Calculated properties

1. trigonal Si$_2$Te$_3$ [P$\bar{3}$1m]: HSE06 calculated electronic band gap 0.00 eV [experiment: Si2Te3 (hexagonal, P-31c): band gap = 1.89 eV]
2. rhombohedral TcGa31Sb8As24 [No. 160]: r2SCANh calculated electronic band gap 0.95 eV
3. orthorhombic Y$_4$AgS$_2$ [Cmcm]: HSE06 calculated electronic band gap 0.00 eV
4. CaGa2Si2O8 [C2/c]: HSE06 calculated electronic band gap 5.80 eV
5. inverse spinel Zn2SnO4 [Imma]: r2SCANh calculated electronic band gap 2.57 eV
6. tetragonal NdMnO$_4$ [I4$_1$/amd]: r2SCAN+U (remark: 4f levels left out) calculated electronic band gap 1.84 eV
7. tetragonal AgInSnSe$_4$ [I$\bar{4}$]: HSE06 calculated electronic band gap 1.62 eV [experiment: AgInSnSe4 (tetragonal): band gap = 0.94 eV]
8. orthorhombic Zn$_2$VO$_4$ [Imma]: HSE06 calculated electronic band gap 2.95 eV
9. hexagonal LiTa$_2$N$_3$ [P6$_3$/mcm]: r²SCAN calculated electronic band gap 0.00 eV
10. Ba3Sc(BO3)3 [R-3]: HSE06 calculated electronic band gap 6.28 eV
11. rhombohedral TmSc(BO$_3$)$_2$ [R$\bar{3}$]: HSE06 (remark: 4f levels left out) calculated electronic band gap 6.62 eV
12. trigonal Rb$_2$WF$_6$ [P$\bar{3}$m1]: r2SCAN+U calculated electronic band gap 2.21 eV
13. monoclinic AgHg$_2$InSe$_4$ [Cm]: HSE06 calculated electronic band gap 0.23 eV
14. orthorhombic Ca$_3$GaAs$_3$ [Pnma]: HSE06 calculated electronic band gap 1.00 eV
15. Y2MgTe4 [Fd-3m]: r²SCAN calculated electronic band gap 1.06 eV
16. orthorhombic CrSeI [Pmmn]: r2SCAN+rVV10 calculated electronic band gap 0.37 eV
17. tetragonal Mg$_8$InAl$_{15}$Ge$_8$N$_{32}$ [I$\bar{4}$]: r2SCANh calculated electronic band gap 4.45 eV
18. orthorhombic In$_2$TeS$_4$ [Pmma]: HSE06 calculated electronic band gap 1.36 eV
19. monoclinic MnWO4 [P2/c, #13]: HSE06 calculated electronic band gap 3.06 eV
20. tetragonal InAsS$_4$ [I$\bar{4}$]: r2SCAN+rVV10 calculated electronic band gap 2.13 eV
21. SrCa7Ge16O40 [Cm]: r2SCANh calculated electronic band gap 4.70 eV
22. rhombohedral B$_2$CS [R3m]: GW (G₀W₀@r2SCAN) calculated electronic band gap 2.88 eV
23. orthorhombic SrCaMgP$_2$ [Cmc2$_1$]: HSE06 calculated electronic band gap 2.10 eV
24. tetragonal Al$_4$C$_2$SeS [I$\bar{4}$], start: r²SCAN: GW (G₀W₀@r2SCAN) calculated electronic band gap 2.72 eV